Computed values

1. Ti4C3P (P63/mmc): r2SCAN E_f -1.06 eV/atom